r2SCAN run on Sn3Rh5 in Cmmm, In_Sn (8-fold site), on 1 of 12 sublattice sites finished: DOS within ~0.4 eV of E_F = 0.541 states/eV per atom